DFT results

| Formula | Space group | Case | Method | Remark | Result |
|---|---|---|---|---|---|
| bixbyite In2O3 | Ia-3 | Mn on In's site, charge +1, spin 3/2, on the In site with 6 O at a mean 2.18 Å, about S6 symmetry, nucleus: Mn with 6 O at 1.96 Å, part of the defect and with the most spin | HSE06 | - | Voronoi spin population of the atom 3.137 electrons; integrated s spin density inside the atomic PAW sphere 0.020 electrons; integrated p spin density inside the atomic PAW sphere 0.033 electrons; atomic d spin population ρ_d (PAW sphere) 3.084 electrons |
| diamond cubic silicon | Fd-3m | Mg_{Si} center, charge +1, spin 3/2, about Td symmetry, nucleus: Si with 4 Si at 2.35 to 2.36 Å, 7.73 Å from the atom with the most spin, mean of 12 alike | r²SCAN on HSE06 geometries | a mean over unlike nuclei or directions | Voronoi spin population of the atom 0.016 electrons |
| hexagonal lanthanum oxide | - | V_{O}-V_{La} complex, charge -2, spin 1/2, on the O site with 4 La at a mean 2.39 Å, about Cs symmetry, nucleus: La with 7 O at 2.36 to 2.75 Å, 5.51 Å from the atom with the most spin | HSE06 | - | Voronoi spin population of the atom 0.001 electrons |
| β-Si3N4 | P63/m | Cr on Si's site, charge 0, spin 1, about Cs symmetry, nucleus: Si with 4 N at 1.73 Å, 3.04 Å from the atom with the most spin | r²SCAN on HSE06 geometries | - | Voronoi spin population of the atom 0.005 electrons |
| monoclinic zirconia | - | V_{Zr}-V_{O} complex, charge -3, spin 1/2, on the O site with 3 Zr at a mean 2.09 Å, about C1 symmetry, nucleus: Zr with 6 O at 2.04 to 2.26 Å, with the most spin | HSE06 | - | Voronoi spin population of the atom 0.402 electrons; integrated s spin density inside the atomic PAW sphere 0.038 electrons; integrated p spin density inside the atomic PAW sphere 0.007 electrons; atomic d spin population ρ_d (PAW sphere) 0.189 electrons; f-orbital spin population in the atom's PAW sphere 0.001 electrons |
| alpha-quartz silica | - | Mg_{Si}-C_{O} complex, charge -1, spin 1/2, about C1 symmetry, nucleus: C with 1 O at 1.40 Å, 1 Si at 1.79 Å and 1 Mg at 2.06 Å, part of the defect and with the most spin | r²SCAN on HSE06 geometries | - | Voronoi spin population of the atom 0.754 electrons |
| 4H-silicon carbide | P63mc | Fe_{Si} center, 4H polytype, charge +2, spin 1, on the hexagonal site of Si, about C3v symmetry, nucleus: Si with 4 C at 1.87 to 1.92 Å, 3.11 Å from the atom with the most spin, mean of 9 alike | HSE06 | may be spin-contaminated | Voronoi spin population of the atom 0.011 electrons; integrated s spin density inside the atomic PAW sphere 0.003 electrons; integrated p spin density inside the atomic PAW sphere 0.007 electrons; atomic d spin population ρ_d (PAW sphere) -0.002 electrons |
| wurtzite gallium nitride | - | V_{Ga}-B_{Ga} complex, charge -2, spin 1/2, about C1 symmetry, nucleus: Ga with 4 N at 1.93 to 2.00 Å, 2.0 Å from the atom with the most spin | HSE06 | - | Voronoi spin population of the atom -0.005 electrons; integrated s spin density inside the atomic PAW sphere -0.005 electrons; integrated p spin density inside the atomic PAW sphere -0.011 electrons; atomic d spin population ρ_d (PAW sphere) 0.008 electrons |
| sinoite (disilicon dinitride oxide) | - | P_{Si} center, charge -2, spin 1/2, about C1 symmetry, nucleus: Si with 3 N at 1.63 to 1.78 Å and 1 O at 1.66 Å, 3.94 Å from the atom with the most spin | r²SCAN on HSE06 geometries | this charge is never the stable one | Voronoi spin population of the atom 0.011 electrons |
| zinc blende Si0.5Ge0.5 | - | V_{Ge} center, an ordered alloy, charge -2, spin 1, about D2d symmetry, nucleus: Ge with 4 Si at 2.40 to 2.43 Å, 2.43 Å from the atom with the most spin, mean of 8 alike | r²SCAN on HSE06 geometries | a lower, rearranged state exists; the state is in doubt | Voronoi spin population of the atom 0.020 electrons |
| diamond (carbon) | - | Cu_{C} center, charge -2, spin 1/2, about Cs symmetry, nucleus: C with 4 C at 1.53 to 1.55 Å, 3.97 Å from the atom with the most spin | r²SCAN on HSE06 geometries | - | Voronoi spin population of the atom 0.022 electrons |
| m-hafnium oxide | - | Cr_{Hf} center, charge +1, spin 1/2, about C1 symmetry, nucleus: Hf with 7 O at 2.05 to 2.28 Å, 3.32 Å from the atom with the most spin | r²SCAN on HSE06 geometries | - | Voronoi spin population of the atom 0.004 electrons |
| zinc-blende InP | F-43m | vacancy of In next to a vacancy of P, charge +1, spin 1/2, about Cs symmetry, nucleus: P with 3 In at 2.55 to 2.56 Å, with the most spin | PBEsol on HSE06 geometries | - | Voronoi spin population of the atom 0.550 electrons |
| InGaZnO4 | P2/m | Hf on In's site next to a vacancy of Zn, Ga and Zn ordered in rows, charge 0, spin 1/2, on the In site with 6 O at a mean 2.19 Å, about C1 symmetry, nucleus: Hf with 7 O at 2.00 to 2.44 Å, part of the defect, 4.31 Å from the atom with the most spin | DD-PBE0 on HSE06 geometries | this charge is never the stable one | Voronoi spin population of the atom 0.000 electrons |
| rutile tin dioxide | P42/mnm | Si_{Sn} center, charge +1, spin 1/2, about C2v symmetry, nucleus: Sn with 6 O at 2.05 to 2.12 Å, 3.64 Å from the atom with the most spin, mean of 2 alike | r²SCAN on HSE06 geometries | - | Voronoi spin population of the atom -0.001 electrons |
| cubic yttrium oxide | - | V_{Y} center, charge +2, spin 3/2, on the Y site with 6 O at a mean 2.28 Å, about C2 symmetry, nucleus: Y with 6 O at 2.18 to 2.62 Å, 4.75 Å from the atom with the most spin, mean of 2 alike | r²SCAN on HSE06 geometries | the state is in doubt; the ground state is unsure | Voronoi spin population of the atom -0.001 electrons |